Simulation summary

Formula; Symmetry; Functional; Remark; Top optical phonon [cm-1]
Sn4Te3Se; Cmmm; r²SCAN+rVV10; "has imaginary modes; without LO-TO splitting"; 135
Gd2MoO6; I-42m; r2SCAN; without LO-TO splitting; 959
AuRhO2; P63/mmc; r2SCAN; without LO-TO splitting; 645
SmCrS3; Pnma; r2SCAN; without LO-TO splitting; 383